Calculations on LaAlTa2O8 in Cmmm with RS-DDH yield a calculated smallest direct gap of 4.608 eV. With HSE06, we obtain for zinc-blende ZnSe (sheared by +3.6% between the [110] and [001] axes) a calculated smallest direct gap of 2.314 eV. Experimentally, unstrained ZnSe (F-43m) has a band gap of 2.6 eV (0 K). Calculations on LaAuO2 in R-3m with HISS yield a calculated smallest direct gap of 4.156 eV. Calculations on Lu2TeSeH2 in P-6m2 with PBEsol yield a calculated smallest direct gap of 1.257 eV.